Calculated properties

[HSE06+D3] Sb₄Sc₃BiSe₆Te₆ (space group Pm): energy of mixing from Sb2Sc2Se3Te3 and Sb2Bi2Se3Te3 in the R3m structure = 11.38 meV/atom